RPBE predicts that a regular Si-N bond near the nitridated SiO2/4H-SiC interface on either polar face of 4H-SiC (0.3 Å into the amorphous SiO2 from interface 1, the Si face, (0001), of 4H-SiC against nitrided SiO2, total charge 0, reaction: Si-N + HF → Si-F + H-N) (remark: one path at one site in one model; an end point may not be fully relaxed; more than one step, with one saddle converged; the path dips below its start; not checked against measurements) has an energy barrier from the initial state to the transition state of 1.07 eV.

DFT-r2SCAN gives the •Ga≡N3 defect near the HfO2/GaN(0001) interface (0.7 Å into the GaN from interface 1, the Ga face, (0001), of GaN against HfO2, total charge 0, reaction: Ga-H + H′2 → Ga-H′ + HH′) (remark: one path at one site in one model; not checked against measurements) an energy barrier from the initial state to the transition state of 1.51 eV, an activation energy for the reverse reaction, Ea,r of 1.51 eV and an energy of the final state relative to the initial state of 0.00 eV.

DFT-r2SCAN gives oxygen vacancy near the SiO2/Si(001) interface (5.9 Å into the amorphous SiO2 from interface 1, total charge 0, reaction: Si-Si + HCl → Si-Cl + H-Si) (remark: one path at one site in one model; may include a change elsewhere in the stack; not checked against measurements) an energy barrier from the initial state to the transition state of 1.94 eV, an activation energy for the reverse reaction, Ea,r of 1.51 eV and an energy of the final state relative to the initial state of 0.43 eV.

HISS gives a regular Hf-O bond near the interface of HfO2 on Si(001) (1.7 Å into the amorphous HfO2 from interface 1, the upper (001) face of Si against HfO2, total charge 0, reaction: among the atoms of Hf-O + HF, a step that breaks Si-O, O-Hf, O-H and Hf-F and forms Si-F, O-H and O-Hf) (remark: one path at one site in one model; a more direct path may be much lower; not checked against measurements) an energy barrier from the initial state to the transition state of 2.61 eV and an activation energy for the reverse reaction, Ea,r of 1.09 eV.

DFT-HSE06 gives an N vacancy near the interface of Si3N4 on the polar faces of Al0.25Ga0.75N (0.8 Å into the Al0.25Ga0.75N from interface 2, the N face, (000-1), of Al0.25Ga0.75N against Si3N4, total charge +1, reaction: the N vacancy + H2 → 2 H on its cations) (remark: one path at one site in one model; the start was held apart, and is no minimum; the H2 is bound to the site; a doubtful saddle; no saddle lies above both ends; the climb out of an intermediate well exceeds this barrier; more than one step, with one saddle converged; not checked against measurements) an energy barrier from the initial state to the transition state of 0.00 eV.

HISS predicts that near-interface V_O, SiO2 on Si-strained Si0.75Ge0.25(001) (2.0 Å into the amorphous SiO2 from interface 1, total charge +1, reaction: among the atoms of Si-H-Si, a step that breaks Si-H and forms Si-Si and O-H) (remark: one path at one site in one model; a more direct path may be much lower; not checked against measurements) has an energy barrier from the initial state to the transition state of 3.01 eV.

HISS gives an O vacancy near the interface of Al-doped HfO2/SiO2 on Si(001) (2.3 Å into the amorphous SiO2 from interface 2, the first interface of SiO2 with HfO2, total charge 0, reaction: Si-Si + H2 → Si-H + H-Si) (remark: one path at one site in one model; an end point may not be fully relaxed; the path dips below its start; not checked against measurements) an energy barrier from the initial state to the transition state of 1.97 eV and an energy of the final state relative to the initial state of -1.10 eV.

DFT-HSE06 gives an O vacancy near the a-Al2O3/ZnO(11-20) interface (1.7 Å into the amorphous Al2O3 from interface 1, total charge +2, reaction: H in the O vacancy + H on a nearby anion → the vacancy + H2) (remark: one path at one site in one model; not checked against measurements) an energy barrier from the initial state to the transition state of 0.43 eV, an activation energy for the reverse reaction, Ea,r of 0.42 eV and an energy of the final state relative to the initial state of 0.01 eV.

r2SCAN+rVV10 gives an As dangling bond (backed by one Al, one Ga and one In) near the interface of Al2O3 on As-terminated In0.5Ga0.5As(001) (1.0 Å into the In0.5Ga0.5As from interface 2, the lower As-terminated (001) face of In0.5Ga0.5As against Al2O3, total charge 0, reaction: As-H + HCl → As-Cl + H2) (remark: one path at one site in one model; an end point may not be fully relaxed; the climb out of an intermediate well exceeds this barrier; more than one step, with one saddle converged; not checked against measurements) an energy barrier from the initial state to the transition state of 0.10 eV.

RPBE predicts that O vacancy near the amorphous Hf0.5Zr0.5O2/amorphous SiO2 interface (1.9 Å into the amorphous SiO2 from interface 1, total charge 0, reaction: Si-Si + H2 → Si-H + H-Si) (remark: one path at one site in one model; may include a change elsewhere in the stack; not checked against measurements) has an energy barrier from the initial state to the transition state of 2.59 eV, an activation energy for the reverse reaction, Ea,r of 1.79 eV and an energy of the final state relative to the initial state of 0.79 eV.

HISS predicts that an N dangling bond (backed by two Si) near the interface of SiO2 on Si3N4 (2.8 Å into the amorphous Si3N4 from interface 2, total charge 0, reaction: N-H → bare N + H on a nearby anion) (remark: one path at one site in one model; not checked against measurements) has an energy barrier from the initial state to the transition state of 1.80 eV, an activation energy for the reverse reaction, Ea,r of 0.18 eV and an energy of the final state relative to the initial state of 1.62 eV.

DFT-r2SCAN predicts that Ge dangling bond back-bonded to two Ge and one O near the GeO2/Ge(001) interface (0.9 Å into the Ge from interface 1, total charge -1, reaction: Ge-H → bare Ge + H in a nearby bond) (remark: one path at one site in one model; more than one step, with one saddle converged; a carrier stays in the bands, so the reacting atoms have another charge; not checked against measurements) has an energy barrier from the initial state to the transition state of 1.92 eV and an activation energy for the reverse reaction, Ea,r of 0.67 eV.